r2SCAN meta-GGA predicts that hexagonal HgB4N4 (P-6m2) has an enthalpy of formation of -1.2 eV per atom.

r2SCAN meta-GGA gives ε1-Cu3Ge an enthalpy of formation of 0.0 eV per atom.